According to r2SCAN, a neutral Ga antisite on the As site (GaAs) (next to 4 Ga) in Ga2BAs3 (#119) (relative to the pure elements, supercell of 54 atoms) (remark: doubtful) has a formation energy E_f of 1.89 eV. According to HSE06, a double perovskite La2NiRuO6(010) slab (8.5 Å thick) has a largest atomic spin magnetic moment of 1.740 Bohr magnetons. At the r2SCAN level, Co substituting for Ni in inverse spinel NiFe2O4 (Imma) (1 in 4) shows an energy of substitution of -0.22 eV. At the r2SCAN level, Ti substituting for W (site 1 of 2) in Ta3W2Mo2P7 (P3m1) (1 in 6) shows an energy of substitution of -1.85 eV.